zinc-blende gallium(III) phosphide [F-43m, #216], silicon replacing gallium adjacent to a missing phosphorus atom, charge +1, spin 1/2, about Cs symmetry, nucleus: P with 1 Si at 2.29 Å and 3 Ga at 2.39 Å, 2.29 Å from the atom with the most spin by PBEsol on HSE06 geometries (remark: this charge is never the stable one; the isotropic part lacks core polarization; in a test radical the isotropic part was over 25% off the all-electron value) -> isotropic ³¹P hyperfine coupling constant 58.9 MHz, ³¹P anisotropic hyperfine coupling constant b (A∥ = a + 2b) 12.7 MHz
zinc-blende indium(III) phosphide [F-43m, #216], phosphorus-on-indium antisite defect adjacent to a phosphorus-on-indium antisite defect, charge +1, spin 1/2, about C1 symmetry, nucleus: P with 4 In at 2.56 to 2.59 Å, 4.21 Å from the atom with the most spin by DD-PBE0 on HSE06 geometries (remark: this charge is never the stable one; the isotropic part lacks core polarization) -> isotropic ³¹P hyperfine coupling constant 97.7 MHz, ³¹P anisotropic hyperfine coupling constant b (A∥ = a + 2b) 7.81 MHz
4H-carborundum, phosphorus replacing carbon adjacent to phosphorus replacing silicon, 4H polytype, charge +1, spin 1/2, on the hexagonal site of C and the quasi-cubic site of Si, about Cs symmetry, nucleus: P with 3 Si at 2.15 to 2.17 Å and 1 P at 2.20 Å, part of the defect, 2.2 Å from the atom with the most spin by DD-PBE0 on HSE06 geometries (remark: this charge is never the stable one; the isotropic part lacks core polarization) -> isotropic ³¹P hyperfine coupling constant 359 MHz, ³¹P anisotropic hyperfine coupling constant b (A∥ = a + 2b) 20.3 MHz